First-principles data

formula, symmetry, case, experiment, functional, remark, result
rubidium lead indium chloride RbPb2InCl8, "P2/m, monoclinic", -, -, r2SCAN+rVV10, -, principal EFG component Vzz at the Rb site 3.84 ×10²¹ V/m²; asymmetry parameter η of the Rb EFG tensor 0.31; absolute value of the nuclear quadrupole coupling constant of rubidium 12.4 MHz; position of the highest-frequency peak in the rubidium NQR spectrum 6.29 MHz; principal EFG component Vzz at the Pb site -10.8 ×10²¹ V/m²; asymmetry parameter η of the Pb EFG tensor 0.99
Hf-Mn-Zn compound HfMnZn17, "R3m, rhombohedral", -, -, r²SCAN, -, principal EFG component Vzz at the Hf site 4.61 ×10²¹ V/m²; asymmetry parameter η of the Hf EFG tensor 0.00; absolute value of the nuclear quadrupole coupling constant of hafnium 376 MHz; position of the highest-frequency peak in the hafnium NQR spectrum 80.6 MHz; principal EFG component Vzz at the Mn site 2.86 ×10²¹ V/m²; asymmetry parameter η of the Mn EFG tensor 0.00
copper nickel manganese selenide CuNiMn4Se8, "F-43m, cubic", -, -, r²SCAN, -, Bader partial charge averaged over Cu sites 0.49 e; Bader partial charge averaged over Ni sites 0.53 e; Bader partial charge averaged over Mn sites 1.18 e; Bader partial charge averaged over Se sites -0.71 e
nickel scandium bromide NiSc7Br12, "R-3, rhombohedral", -, -, HSE06, -, highest Sc on-site moment magnitude within atom-centered spheres 0.59 Bohr magnetons
nickel silicide Ni7Si, "Fm-3m, cubic", -, -, r²SCAN, -, saturation magnetic polarisation Js 0.51 T; spin polarisation at the Fermi level -64 %
cesium zinc cobalt fluoride Cs3Zn2CoF9, "R-3m, rhombohedral", -, -, HSE06, -, computed direct band gap 4.72 eV
praseodymium platinum antimonide Pr3Pt3Sb4, "I-43d, cubic", 121Sb Mössbauer resonance, -, r²SCAN, -, Sb isomer shift relative to InSb 0.49 mm/s; signed quadrupole coupling constant (QCC) of Sb 5.82 mm/s; principal EFG component Vzz at the Sb site -13.3 ×10²¹ V/m²; asymmetry parameter η of the Sb EFG tensor 0.00
Sc-Co-Cu compound Sc2CoCu, "P4/mmm, tetragonal", -, -, r²SCAN, -, wavelength of the dip in R(λ) 410 nm; reflectance at the dip minimum 40 %
C7H13NO4, "Pc, monoclinic", -, -, r2SCAN+rVV10, -, Bader partial charge averaged over C sites 0.62 e; Bader partial charge averaged over H sites 0.13 e; Bader partial charge averaged over O sites -1.18 e; Bader partial charge averaged over N sites -1.32 e
La2MgCrO6, C2/m, -, -, r2SCAN+U, -, Bader partial charge averaged over La sites 2.15 e; Bader partial charge averaged over Mg sites 1.75 e; Bader partial charge averaged over Cr sites 2.08 e; Bader partial charge averaged over O sites -1.35 e
AlSe (aluminum monoselenide), "P-6m2, hexagonal", -, -, HSE06, -, computed energy gap 1.89 eV
MnTe (manganese(II) telluride), "Pnma, orthorhombic", -, MnTe (P63/mmc): Néel temperature 310 K (susceptibility maximum); MnTe (phase not stated): Curie-Weiss temperature -690 K (hexagonal layered magnetic-ion lattice), r²SCAN, -, Neel temperature 223 K; mean-field transition temperature TMF 563 K; asymptotic Curie temperature -1020 K; energy width of the spin-wave spectrum 63 meV; speed of the fastest magnons 19 km/s; minimum spin-wave velocity 12 km/s
yttrium hafnium oxide Y4Hf3O12, "P-1, triclinic", -, -, r²SCAN, -, bulk modulus K 175 GPa
strontium magnesium hydride SrMgH4, "Cmc21, orthorhombic", -, -, r²SCAN, -, elastic constant C44 23.6 GPa; elastic constant C55 49.7 GPa; elastic constant C66 32.3 GPa
barium silver gold arsenide Ba2AgAu3As4, "P-4m2, tetragonal", -, -, HSE06, -, computed energy gap 0.00 eV
yttrium rhodium indium germanide Y3RhIn3Ge2, "P-62m, hexagonal", -, -, r²SCAN, -, mean Bader basin volume V_Bader of Y 16.6 Å^3; mean Bader basin volume V_Bader of Rh 23.3 Å^3; mean Bader basin volume V_Bader of In 22.4 Å^3; mean Bader basin volume V_Bader of Ge 28.3 Å^3
zirconium ruthenium indium silicide Zr2Ru5InSi2, "P4/mbm, tetragonal", -, -, r²SCAN, -, shear modulus of elasticity 104 GPa; elastic modulus 268 GPa; Poisson's coefficient ν 0.29; theoretical density 9.12 g/cc; bulk modulus 209 GPa; universal elastic anisotropy (AU) 0.13
Ni-Cu-Al compound Ni14CuAl, "Amm2, orthorhombic", -, -, r²SCAN, -, bulk resistivity times mean free path along the axis where the product is largest 10.2 ×10⁻¹⁶ Ω m²; spin polarization P of the electric current 54 %
cesium silver niobium sulfide Cs2AgNbS4, "Fddd, orthorhombic", -, -, r2SCAN+rVV10, -, electron effective mass along [100] 2.2 m0; electron effective mass along [010] 4.9 m0; me* along c 6.2 m0
KReCl6, F-43m, -, -, r2SCAN+rVV10, -, formation energy per atom -1.25 eV per atom
rubidium plutonium ruthenium oxide RbPuRuO6, "Imma, orthorhombic", -, -, r2SCAN+U, -, net magnetic moment μ 0.22 μ_B/atom
BaSr4Ca, P4/mmm, -, -, r²SCAN, -, bulk modulus K 12 GPa
N2P2Th3, "R-3m, rhombohedral", -, -, r2SCAN with spin–orbit coupling, -, r2SCAN Eg w/ SOC 1.12 eV
potassium erbium copper selenide KEr2Cu3Se5, "Cmcm, orthorhombic", -, -, r²SCAN, 4f levels left out, slope of Eg versus pressure -50.7 meV/GPa; computed slope of Eg versus the natural logarithm of volume 2.61 eV; computed V(∂Eg^dir/∂V) 2.17 eV; bulk modulus 51.4 GPa